Simulation summary

HSE gives tetragonal PbSrBr$_2$Cl$_2$ [P$\bar{4}$m2] (remark: doubtful: it includes the strain energy of another functional's geometry) a formation energy referenced to the P4/mmm phases of SrPbCl$_4$ and SrPbBr$_4$ of 8.948 meV/atom.